Q: What does r2SCAN give for tetragonal ZnSi₅As₂ (P4̄m2) (temperature: 300)?
A: The largest principal value of the r2SCAN BTE lattice thermal conductivity tensor at room temperature is 30.75 W/mK, the κL (avg., isotopically pure, 300 K, r2SCAN-BTE) is 26.41 W/mK, the proportion of heat-carrying phonon scattering due to four-phonon interactions in an r2SCAN BTE calculation at room temperature is 7.3 %, the Λ at κ_cum/κL = 0.5 (r2SCAN phonon BTE, 300 K) is 171.5 nm, the κL along a at room temperature (BTE, r2SCAN) is 30.75 W/mK and the BTE-calculated b-direction phonon thermal conductivity κph at room temperature in r2SCAN is 30.75 W/mK.

Q: What does r2SCAN give for cubic Dy₁₁Mn₁₂C₁₈ (I4̄3m)?
A: The mass density is 8.33 g/cc, the energy above the convex hull of competing phases is -23 meV/atom and the DOS at EF is 0.21 per eV per atom.